Simulation summary

In2RhMg in Cmcm | PBEsol (remark: without LO-TO splitting) | highest-frequency Γ mode without LO–TO splitting 218 cm^-1
β-AlLiH4 (001) surface, 13.0 Å thick film | HSE06 | extent of the slab's atomic coordinates along the surface normal 12.08 Å | min. internuclear distance 1.628 Å
In2Ga2Al3P7 in P1, neutral In-on-Ga antisite (site 2 of 2), 28-atom cell, from the pure elements | r2SCAN | energy of formation 0.3 eV
RhCo3Ni2Al6 in C2/m | CHGNet 0.3.0 (machine-learned potential) | volume 12 Å3/atom
VB3 in C2/m | LDA | density of states within about 0.4 eV of the Fermi energy 0.189 states/eV per atom
VGa3O7 in R3m, Cd-on-Ga substitution (Cd_Ga), 1/9 substitution | HSE06 | calculated maximum gap around the Fermi energy 3.880 eV | calculated gap between the highest occupied and lowest unoccupied levels 0.142 eV | total magnetization of the cell 1 Bohr magnetons | maximum atom-resolved spin moment 0.324 Bohr magnetons
MoFeO4Cl in P4/nmm, 2D sheet, 2-layer stack | rev-vdW-DF2 (remark: not the ground state) | CBM depth below vacuum 7.1 eV
CuNi3 in Pmm2 | r2SCAN | unit-cell parameter a 2.465 Å | lattice parameter b 4.053 Å | unit cell dimension c 4.300 Å
HgCd2Mg3Te6 in Cm, neutral Te vacancy defect (Vac_Te) (site 5 of 6), 36-atom cell, chemical potentials of the pure elements | LDA (remark: doubtful: it includes the strain energy of another functional's geometry) | energy of formation 3.1 eV
Pt2HfScSr in I-4m2 | r²SCAN+SOC | volume 23 Å3/atom
Cu5Sc in F-43m | PBEsol | heat of formation -0.2 eV atom⁻¹
Ni3PtFe4 in P4/mmm | PBEsol | density of states within about 0.4 eV of the Fermi energy 0.845 states/eV per atom | spin polarization near the Fermi level -24.10 % | maximum atom-resolved spin moment 2.685 Bohr magnetons